[DD-r2SCAN] 4H-SiC, Ge atom occupying a Si lattice site adjacent to the C vacancy (GeSi–VC), at the hexagonal Si site and the quasi-cubic C site, total magnetic moment 0 μB (charge 0) and 1 μB (charge -1), metastable state of charge -1: mass-weighted displacement ΔQ between the charge states (0/-1) = 1.93 amu^½ Å, largest displacement of an atom between the charge states (0/-1) = 0.14 Å
[DFT-HSE06] beta-Ga2O3, O self-interstitial (O_i), spin state with total moment 0 μB for defect charge 0 and 1 μB for defect charge -1, metastable form of the defect at charge 0 (remark: one charge is never the lowest (negative U)): mass-weighted displacement ΔQ between the charge states (0/-1) = 6.01 amu^½ Å, largest displacement of an atom between the charge states (0/-1) = 0.89 Å
[DFT-r2SCAN] quartz (SiO2) (space group P3_221, no. 154), C atom occupying an O lattice site adjacent to the O vacancy (CO–VO), total magnetic moment 2 μB for q = 0 and 1 μB for q = -1 (remark: the spin is unsure): mass-weighted displacement ΔQ between the charge states (0/-1) = 1.53 amu^½ Å, largest displacement of an atom between the charge states (0/-1) = 0.11 Å
[HISS] zinc-blende GaAs, S atom occupying an As lattice site adjacent to the Ga vacancy (SAs–VGa), total magnetic moment 2 μB for q = 0 and 1 μB for q = -1 (remark: the spin is unsure): mass-weighted displacement ΔQ between the charge states (0/-1) = 4.19 amu^½ Å, largest displacement of an atom between the charge states (0/-1) = 0.35 Å
[DFT-HSE06] diamond-cubic Ge, In substitutional adjacent to an In substitutional (InGe–InGe), total magnetic moment 1 μB for q = -1 and 0 μB for q = -2 (remark: the pair isn't bound at some charges): mass-weighted displacement ΔQ between the charge states (-1/-2) = 2.33 amu^½ Å, largest displacement of an atom between the charge states (-1/-2) = 0.08 Å
[HISS] cubic InP (space group F-43m, no. 216), Tc atom occupying an In lattice site (TcIn), total magnetic moment 2 μB for q = +2 and 1 μB for q = +1: mass-weighted displacement ΔQ between the charge states (+2/+1) = 1.53 amu^½ Å, largest displacement of an atom between the charge states (+2/+1) = 0.04 Å
[DFT-r2SCAN] c-Si, Tc substitutional (TcSi), total magnetic moment 2 μB for q = +1 and 1 μB for q = 0 (remark: one charge would lose its carrier to a band): mass-weighted displacement ΔQ between the charge states (+1/0) = 0.64 amu^½ Å, largest displacement of an atom between the charge states (+1/0) = 0.04 Å
[HISS] zircon-type HfSiO4, Fe atom occupying a Hf lattice site (FeHf), total magnetic moment 5 μB for q = -1 and 4 μB for q = -2: mass-weighted displacement ΔQ between the charge states (-1/-2) = 1.59 amu^½ Å, largest displacement of an atom between the charge states (-1/-2) = 0.10 Å
[DD-r2SCAN] zinc-blende Si0.5Ge0.5, B atom occupying a Si lattice site adjacent to the Si vacancy (BSi–VSi), chemically ordered alloy, total spin moment of 2 μ_B in the -1 charge state and 1 μ_B in the -2 charge state (remark: the spin is unsure; the pair isn't bound at some charges): mass-weighted displacement ΔQ between the charge states (-1/-2) = 2.48 amu^½ Å, largest displacement of an atom between the charge states (-1/-2) = 0.22 Å
[DD-r2SCAN] β-Si3N4, C atom occupying a N lattice site adjacent to interstitial H (C_N–H_i), N site type: 3 × Si at mean 1.73 Å, spin polarization 0 μB at q = +2 and 1 μB at q = +1, metastable minimum used for q = +1 (remark: one charge is never the lowest (negative U); the pair isn't bound at some charges): mass-weighted displacement ΔQ between the charge states (+2/+1) = 3.32 amu^½ Å, largest displacement of an atom between the charge states (+2/+1) = 0.60 Å
[DD-r2SCAN] cubic Y2O3, Ni atom occupying an Y lattice site (NiY), at the Y site with 6 O neighbors (average distance 2.28 Å), spin moment 0 μB in the +1 charge state and 1 μB in the 0 charge state: mass-weighted displacement ΔQ between the charge states (+1/0) = 2.51 amu^½ Å, largest displacement of an atom between the charge states (+1/0) = 0.33 Å
[HISS] monoclinic HfO2, Si atom occupying a Hf lattice site adjacent to a W atom occupying a Hf lattice site (SiHf–WHf), total magnetic moment 0 μB for q = +2 and 1 μB for q = +1: mass-weighted displacement ΔQ between the charge states (+2/+1) = 1.57 amu^½ Å, largest displacement of an atom between the charge states (+2/+1) = 0.11 Å